Computed values

- V6Ga2CN (C2/m, #12): r²SCAN cell volume per atom 11.9 Å³ per atom
- MgAg2SiTe2S2 (C2, #5): PET-MAD-S 1.6+D3(BJ) (machine-learned potential) cell volume per atom 25.4 Å³ per atom
- Ga4AlPSb4 (R3m, #160): GGA-PBEsol cell volume per atom 26.9 Å³ per atom
- BaSr2Nb2O8 (R3m, #160): r²SCAN cell volume per atom 16.4 Å³ per atom